First-principles data

crystal  case  theory  remark  result
substitutional Ir impurity at a lattice site 1.5 Å beneath the (100) surface of W  -  rev-vdW-DF2  this method missed its lab check on pure metals  substitution energy (Ir taken from solid Ir, W returned to solid W) 0.36 eV; segregation energy (from the like site 4.6 Å deep, negative if this site is favored) -0.11 eV
one substitutional Ag at a first-layer N site on TiN(100)  relaxed Ag position: off-site  rev-vdW-DF2  this method missed its lab check on pure metals  substitution energy (Ag taken from solid Ag, N returned to gaseous NH3 minus 3/2 H2) 2.36 eV; segregation energy (from the like site 4.3 Å deep, negative if this site is favored) -5.75 eV
one Ir-for-Si substitution 4.4 Å deep in tetragonal MoSi₂(112) with Si termination  -  BEEF-vdW on rescaled rev-vdW-DF2 geometries  the same calculation in rev-vdW-DF2 missed its lab check on pure metals  substitution energy (Ir taken from solid Ir, Si returned to solid Si) 2.64 eV
Zn on W's site in amorphous WSi2  mean over sites  PBEsol on r2SCAN geometries  not checked against measurements; a learned potential made the glass  substitution energy (against bulk Zn and bulk W) 1.45 eV
Au at an Ti site in a-Ru₅₀Ti₅₀  unweighted average over sites  PBEsol on r2SCAN geometries  not checked against measurements; a learned potential made the glass; only 1 site gave a value  substitution energy (against bulk Au and bulk Ti) 0.85 eV
CoSi₂(110) slab with one H atom substituted at the Co site 1.9 Å below its Co/Si-terminated surface  H at the side of the vacancy, vacancy formation included  RPBE on rescaled rev-vdW-DF2 geometries  the same calculation in rev-vdW-DF2 missed its lab check on pure metals  substitution energy (H taken from gaseous ½ H2, Co returned to ferromagnetic solid Co) 2.43 eV; segregation energy (from the like site 3.8 Å deep, negative if this site is favored) -0.06 eV
Ge at an Ta site in a-Ta₄₀W₃₅Si₂₅  unweighted average over sites  PBEsol on r2SCAN geometries  not checked against measurements; a learned potential made the glass; only 2 sites gave a value  substitution energy (against bulk Ge and bulk Ta) 1.12 eV
Nb in place of one Ni atom 0.7 Å below the Ni-terminated δ-Ni2Si(100) surface  axes b < a < c  r2SCAN+rVV10 on rescaled rev-vdW-DF2 geometries  the same calculation in rev-vdW-DF2 missed its lab check on pure metals; the clean slab may be magnetic; a host atom moved far off its site  substitution energy (Nb taken from solid Nb, Ni returned to ferromagnetic solid Ni) 1.34 eV
K on W's site in amorphous W36Si14N50  mean over sites  RPBE on r2SCAN geometries  not checked against measurements; a learned potential made the glass; the glass settled further at some sites  substitution energy (against bulk K and bulk W) 1.79 eV
Ag in place of one Ta atom 3.3 Å below the N-terminated ε-TaN(10-11) surface  -  r2SCAN+rVV10 on rescaled rev-vdW-DF2 geometries  the same calculation in rev-vdW-DF2 missed its lab check on pure metals  substitution energy (Ag taken from solid Ag, Ta returned to solid Ta) 5.00 eV
substitutional Rh at the Ir site 3.5 Å below the Si-terminated IrSi(011) surface  indices refer to a cell with b < a < c  BEEF-vdW on rescaled rev-vdW-DF2 geometries  the same calculation in rev-vdW-DF2 missed its lab check on pure metals  substitution energy (Rh taken from solid Rh, Ir returned to solid Ir) -0.32 eV
Y at an Cu site in a-Cu₅₀Zr₅₀  unweighted average over sites  RPBE on r2SCAN geometries  not checked against measurements; a learned potential made the glass  substitution energy (against bulk Y and bulk Cu) 1.34 eV